Simulation summary

Crystal & Space group & Case & Method & Remark & Result \\
\hline
rearranged F,NH-containing a-Si₃N₄ surface after adsorption of 3.4 HF molecules per nm² & - & A = 1.16 nm² per surface cell & r2SCAN+rVV10 & a rebuilt layer, which a real surface needn't reach; one patch of a glass that a learned potential made & mean atoms-in-molecules (AIM) charge by Bader partitioning for added F with Si coordination number 1 -0.87 e; mean F-Si bond distance for added F coordinated to 1 Si 1.587 Å \\
ordered Mg₀.₅Zn₀.₅Se & P4̄m2, tetragonal & point defect Rh_Zn, chemically ordered alloy & r2SCAN+rVV10 & the spin is unsure & number of unpaired electrons in the +2 charge state 1; number of unpaired electrons in the +1 charge state 2; number of unpaired electrons in the 0 charge state 3; number of unpaired electrons in the -1 charge state 2; local magnetic moment on the Rh atom in charge state +2, within its PAW sphere 0.51 μB; local magnetic moment on the Rh atom in charge state +1, within its PAW sphere 1.17 μB \\
TaN & P-62m & cleavage on the (11-20) plane, ε-phase structure, cut between atomic planes 1.58 Å apart, with N outermost on one side and Ta on the other & RPBE on rescaled r2SCAN geometries & not checked against measurements; may be of another magnetic state; may depend on the slab's thickness; the clean faces are a reconstruction, which may need heat to form & relaxed work of separation W_sep in the 1×1 surface cell (both surfaces combined) 3.89 J/m² \\
Re atom inserted into amorphous MoN & - & relaxed from the largest voids, site-averaged & r²SCAN & this method missed its lab check; a learned potential made the glass; the glass settled further at some sites; single hops understate the barrier to diffusion & min Em (single hop) 1.27 eV; solution energy at the easiest hop's saddle against bulk Re 2.37 eV \\
La₂Hf₂O₇ in non-crystalline form & - & reaction La-O + H2O → La-OH + H-O of one molecule with one La-O bond, at one 2.42 Å bond picked for a low transition state, with the attacked La bonded to 6 O, and the leaving O to 1 Hf and 2 La at angles of 104° and 131° to the bond, before the molecule comes & r2SCAN+rVV10 & a learned potential made the glass & q_Bader(attacked La) 2.21 e; Bader charge of the leaving oxygen -1.30 e \\
TaC & Fm3̄m, cubic & suspended (100)-oriented film, 0.89 nm in thickness,, 4-layer slab at 300 K, current in the [001] direction & PBEsol on rescaled r2SCAN geometries & not checked against measurements & ballistic Landauer conductance per unit width at μ − EF = -0.2 eV 9.82 G₀/nm; ballistic Landauer conductance per unit width at μ − EF = -0.1 eV 10.2 G₀/nm; ballistic Landauer conductance per unit width at μ − EF = +0.1 eV 10.8 G₀/nm; ballistic Landauer conductance per unit width at μ − EF = +0.2 eV 11.1 G₀/nm \\
non-crystalline In–Ga–Zn oxide with [In]:[Ga]:[Zn] = 3:2:1 & - & O atom (neighbours Ga at 1.81 Å (which has 4 O), Zn at 2.06 Å (5 O), In at 2.23 Å (6 O), In at 2.31 Å (6 O); 2.72 Å from the defect) at an O vacancy (charge +2; the missing O was bonded to 1 In, 2 Ga and 1 Zn; nearest metals Zn at 2.4 Å, Ga at 2.5 Å, In at 2.8 Å, Ga at 2.9 Å and Ga at 3.5 Å) & r2SCAN ΔSCF & not checked against measurements; a learned potential made the glass; without the cell's charged background, about 0.2 eV higher per unit of positive charge & O 1s core-level binding energy shift relative to the O average in the defect-free film 0.65 eV \\
perovskite CaTiO3 with 1 Bi for Ca and 1 Li for Ca in 8 formula units & - & lowest arrangement found, stress-free, space group Pm, pseudocubic axes a ≤ b ≤ c & LDA & not checked against measurements; the perovskite cell's tilts and polarity may come from its cation order; includes local shifts around the defects & mean Ti polar displacement along the a axis 0.000 Å; average polar displacement of Ti along b 0.034 Å; mean Ti polar displacement along the c axis 0.091 Å \\
N_O near the a-HfO₂/a-In₂O₃ interface & - & depth in a-In₂O₃ = 0.6 Å, relative to interface 1 & TASK & one site in one model; one charge is only metastable; the glass itself may hold the carrier; includes a wider rearrangement of the stack; the same calculation in HSE06 missed its lab check & (+2/+1) charge transition level above the VBM of amorphous In₂O₃ 2.12 eV \\
Si-site vacancy in the interface region of SiO₂ on a 4H-SiC(112̄0) substrate & - & 0.7 Å into the 4H-SiC from interface 1, at a site bonded to 3 C + 1 O, Fermi level at the VBM of 4H-SiC, against Si & r²SCAN & one site in one model; a lower electronic state wasn't relaxed; not converged with the cell's size; not checked against measurements & defect formation energy in charge state -4 16.30 eV \\
non-crystalline In–Ga–Zn oxide with [In]:[Ga]:[Zn] = 2:3:1 & - & O atom (bonded to 1 In, 2 Ga and 1 Zn; 2.59 Å from the defect) at interstitial H (charge +1; as a hydroxyl; nearest metals Zn at 2.3 Å, Zn at 2.4 Å, Ga at 2.4 Å, Ga at 2.5 Å and In at 3.0 Å) & HSE06 on r2SCAN geometries & such values missed their lab check; a learned potential made the glass & nuclear quadrupole coupling constant C_Q of ¹⁷O 1.94 MHz \\
titanium-doped 4H-SiC (P6_3mc) with [Ti_Si] = 7.6×10²⁰ cm⁻³ (1.56% of that sublattice) & - & neutral dopants periodically arranged on quasi-cubic sites (4 C neighbors, symmetry 3m), undoped lattice constants from r2SCAN, SOC omitted & TASK on r2SCAN geometries & not checked against measurements; another form is close in energy, and other methods may prefer it & dopant-induced shift of the lowest CBM sublevel -0.091 eV; spectral weight of the lowest CBM-derived level 53 %; shift of the second-lowest split CBM level upon doping 0.002 eV; spectral weight of the first excited sublevel of the split conduction band minimum (CBM) 31 %; 3rd-lowest CBM sublevel shift (doped minus undoped) 0.207 eV; spectral weight of the third-lowest level of the split bottom of the conduction band 10 % \\